Compound	Symmetry	System	Theory	Remark	Result
electron-impact fragmentation of CH2FCH=CH2 gas into the cation CH2FCCH2⁺ and the atomic anion H⁻	-	parent molecule: 3-fluoropropene	PBE0-D3(BJ)//ωB97X-D3(BJ)	not checked against measurements	0 K thermochemical limit for the reaction 11.96 eV
hydroxylated bixbyite In2O3(111), with 3.4 bridging OH per nm²	-	reaction O-H* + In(acac)3 → O-In(acac)2* + Hacac (first ligand exchange), 1.78 nm² cell	ωB97M-V//r2SCAN+rVV10	r2SCAN+rVV10 missed its lab check on barriers; crowded by its periodic images	activation energy from the adsorbed state 0.59 eV; saddle-point energy relative to the separated reactants -1.55 eV; reverse activation energy from the adsorbed products 0.17 eV
2H-molybdenum ditelluride	P6_3/mmc	interstitial Zn atom	r2SCAN+rVV10	the spin is unsure; a lower state may be missing	number of unpaired electrons in the +2 charge state 0.0; number of unpaired electrons in the +1 charge state 1; number of unpaired electrons in the 0 charge state 0.0; local magnetic moment on the Zn atom in charge state +1, within its PAW sphere 0.11 μ_B
gaseous HfCl4(NCMe)⁻	-	doublet, anion of: (acetonitrile)tetrachlorohafnium	ωB97X-D3(BJ)	-	widest Cl–Hf–N angle 169 deg